With harmonic transition-state theory on optB88-vdW//rev-vdW-DF2, we obtain for Al(C2H5)3* ⟶ Al(C2H5)2* + C2H5* on Al/Co-terminated CoAl(110) with a CH2CHCH2 areal density of 2.2 per nm² (lateral cell area: 0.91 nm²) (remark: the same calculation in rev-vdW-DF2 missed its lab check on clean surfaces' barriers; no saddle, as the path falls straight to the products; may be too fast, as any rise to the separated fragments isn't counted) a common logarithm of the reaction probability per surface collision from the gas phase at 300 °C, layer blocking not included of -0.1.
With rev-vdW-DF2, we obtain for an ordered monolayer of the phosphonic acid C11H25O4P (R-PO(OH)2 → RPO3H* + ½ H2, R = 11-hydroxyundecyl) on bare (111)-oriented platinum surface (4.28 molecules/nm², 2 per cell) (remark: this kind of calculation missed its lab check; such tilts were far too large) a tail tilt ⟨θ⟩ from the surface normal of 32 °.
Calculations on the reaction Zr(NEtMe)4 → Zr(NEtMe)3* + NEtMe* (dissociative adsorption) on bare α-Al2O3(0001) (1.37 nm² cell) with r²SCAN+rVV10 yield a length of the newly formed Zr–O bond in the product of 2.36 Å and a length of the newly formed N–Al bond in the product of 1.83 Å.
Calculations on the reaction Ni(PF3)* → Ni* + PF3* on Al-terminated NiAl(100) with rev-vdW-DF2 (remark: this method puts whole depositions too far uphill) yield a reaction energy with each species adsorbed separately of -0.52 eV.
Calculations on the reaction Mo((CH3)3CN)2(N(CH3)2)2* → Mo((CH3)3CN)2(CH3NCH2)(N(CH3)2)* + H* on Si-terminated tetragonal MoSi2(112) precovered with 1.8 (CH3)3CN per nm² (lateral cell area: 1.65 nm²) with harmonic transition-state theory on optB88-vdW//rev-vdW-DF2 (remark: the same calculation in rev-vdW-DF2 missed its lab check on clean surfaces' barriers; the surface itself rearranges; the barrier may be far too high, as the path may not begin at the reactant's lowest pose; only an estimate, as no saddle converged; may be too fast, as any rise to the separated fragments isn't counted) yield a lg(k_fwd/s⁻¹) at 200 °C of 5.3, a lg(k_fwd/s⁻¹) at 300 °C of 6.7 and a lg(k_fwd/s⁻¹) at 400 °C of 7.7.
Calculations on the reaction RhF6* → RhF5* + F* on Si-terminated MnP-type RhSi(011) (axes b < a < c) precovered with 10.1 F per nm² (lateral cell area: 1.58 nm²) with r²SCAN+rVV10//rev-vdW-DF2 (remark: the same calculation in rev-vdW-DF2 missed its lab check on clean surfaces' barriers; the surface itself rearranges; it may split as it lands; the layer has a lower arrangement that the search missed; the saddle has no imaginary mode on a rigid slab; a structure isn't fully relaxed; the layer rearranges into a higher form than its reference, and a lower one may exist; may include a further rebuilding of the surface) yield a barrier height from the adsorbed reactant to the transition state of 0.07 eV.
Calculations on Hf(NEtMe)4 adsorbed on fluorinated rutile SnO2(110), with 4.7 terminal F and 4.7 bridging F per nm² (coverage 0.58 per nm², intact) with RPBE-D3//r²SCAN+rVV10 (remark: not checked against measurements; a lower structure may have been missed; depends on the slab's thickness; at best metastable, as a reacted form is lower in r2SCAN+rVV10) yield an adsorption energy (negative if bound) of -3.22 eV.
With r²SCAN ΔSCF on r²SCAN+rVV10 geometries, we obtain for a Si atom (bonded to H and 3 N) of intact adsorbed SiH(NMe2)3 on bare C54-phase TiSi2(001) (at a coverage of 0.64/nm²) (remark: not checked against measurements; the thin slab distorts; the surface is metastable, as it has a lower form; the hole is probably overscreened in this small cell) a core-level Si 2p3/2 binding-energy shift (relative to Si bonded to H and 3 N in gaseous SiH(NMe2)3, after adding the adsorbate-free surface's work function) of -0.37 eV and a final-state (screening) part of the Si 2p3/2 shift (relative to Si bonded to H and 3 N in gaseous SiH(NMe2)3, after adding the adsorbate-free surface's work function) of -1.73 eV.
With r²SCAN + T-matrix, we obtain for P on the O site (P_O) in monoclinic gallium oxide (3-fold O site with 2 tetrahedral Ga neighbors, q = -1, P off-center after relaxation) (remark: not checked against measurements; the defect's scattering is probably a little low; a charged defect's resonance can depend on the cell's size) a lowest resonant phonon-scattering frequency, sharp or broad, from the scattering phase shifts of 2.7 THz.
With DFT-r2SCAN, we obtain for an O atom (bonded to 1 In and 2 Ga; 3.68 Å from the defect) at an O vacancy holding one H (charge -1; as H on metal; the missing O was bonded to 3 In; nearest metals In at 1.7 Å, In at 1.7 Å, In at 2.2 Å, Zn at 3.1 Å and Zn at 3.3 Å) in InGaZnO4 (amorphous, low density, 4.75 g/cm³) (remark: such values missed their lab check; a learned potential made the glass; it may ionize in a larger cell; metals trap two of the electrons, and in HSE06 such forms are almost never as stable as charge +1) a ¹⁷O quadrupole coupling C_Q (eQV_zz/h) of 5.37 MHz and an EFG asymmetry parameter η of 0.34.
Calculations on polar orthorhombic (Pca21) ZrO2 with Ba on 6.25% of the cation sites and Ta on 12.5% of the cation sites (cell relaxed to zero stress, single Zr26Ta4Ba2O64 SQS, all units switched together through Pbcm, oxygen penetrating the cation planes) with DFT (LDA) (remark: not checked against measurements) yield a transition-state energy for polarization switching, relative to the initial polar state of 81.5 meV per formula unit, an energy difference between the reversed and initial states at fixed dopant positions of 2.2 meV per formula unit and a c-axis spontaneous polarization, half the polarization change on switching of 62.7 μC/cm2.
With harmonic transition-state theory on r²SCAN+rVV10//rev-vdW-DF2, we obtain for bromine transfer to the surface (SiBr4* → SiBr3* + Br*) on Si-terminated Mo3Si(110) with an initial Si adatom density of 11.8 nm⁻² (lateral cell area: 1.35 nm²) (remark: the same calculation in rev-vdW-DF2 missed its lab check on clean surfaces' barriers; the surface itself rearranges; the saddle is mainly another motion than the bond's breaking) a common logarithm of the rate constant of the back reaction in s⁻¹ per site, at 300 °C and unit coverages of -3.3.
With DD-PBE0 on HSE06 geometries, we obtain for a complex of Ca on the Ga site and Mn on the Ga site (Ca_Ga–Mn_Ga) in wurtzite gallium nitride (charge +1, spin 1, about Cs symmetry, nucleus: Ca with 4 N at 2.21 to 2.29 Å, part of the defect, 3.18 Å from the atom with the most spin) (remark: the isotropic part lacks core polarization) an isotropic ⁴³Ca hyperfine coupling a of -1.66 MHz and an anisotropic ⁴³Ca hyperfine constant b (A∥ = a + 2b) of -0.17 MHz.
Calculations on an O atom (bonded to 1 In and 2 Zn; 1.79 Å from the defect) at interstitial H (charge -1; as a hydroxyl; nearest metals Zn at 2.5 Å, In at 2.6 Å, In at 2.6 Å, Zn at 2.7 Å and In at 2.9 Å) in amorphous In-Zn oxide (In:Zn = 2:1) with DFT-r2SCAN (remark: not checked against measurements; a learned potential made the glass; it may ionize in a larger cell; metals trap two of the electrons, and in HSE06 such forms are almost never as stable as charge +1; includes a lasting rearrangement of the glass; without the cell's charged background, about 0.2 eV higher per unit of positive charge; with the core hole its sign may differ) yield a ΔEB(O 1s, initial state) with respect to the pristine-film O average of 0.12 eV and an initial-state O 1s core-level binding energy shift relative to the same atom in the defect-free structure of 0.40 eV.
Calculations on a substrate-free layer, 1.83 nm thick, parallel to the (112) plane of tetragonal Al3Ti (titanium trialuminide) (I4/mmm) (D0₂₂ structure, 8 atomic layers, 300 K, current along [11-1]) with PBEsol on rescaled r²SCAN geometries (remark: not checked against measurements; functionals differ widely on its moments) yield a G_ball/W (ΔEF = -0.2 eV) of 10.7 G₀/nm, a G_ball/W (ΔEF = -0.1 eV) of 8.92 G₀/nm, a G_ball/W (ΔEF = +0.1 eV) of 8.79 G₀/nm and a G_ball/W (ΔEF = +0.2 eV) of 8.21 G₀/nm.
With PBEsol ΔSCF on r²SCAN+rVV10 geometries, we obtain for an N atom (bonded to H, and to Ti of the surface) of intact adsorbed NH on TiN(100) (clean surface) (at a coverage of 0.86/nm²) (remark: its lab check passed, but had no case like this; a bond of the surface opens) a N 1s BE (vs. EF, one-point calibration to experiment) of 396.04 eV and a N 1s binding energy shift relative to the substrate peak of -1.39 eV.